Simulation summary

Calculations on scandium incorporated on the magnesium sublattice in H6MgSr2 (space group P-3m1, trigonal) with r2SCAN with HSE06 band edges (remark: further charges may be stable) yield an unpaired electron count at charge +1 of 0.00 and an unpaired electron count at charge 0 of 1.
With r2SCAN with HSE06 band edges, we obtain for a missing oxygen atom in Ba2MgMoO6 (space group Fm-3m, cubic) (remark: further charges may be stable) an unpaired electron count at charge +2 of 0.00 and an unpaired electron count at charge +1 of 1.